r2SCAN predicts that InAs (F-43m) (in biaxial tension in (100), equal strains in the plane, free along its normal) has a d(In–As) of the most stretched bond at biaxial strain ε = 21% of 2.823 Å and a d(In–As) of the most stretched bond at biaxial strain ε = 22% of 2.759 Å.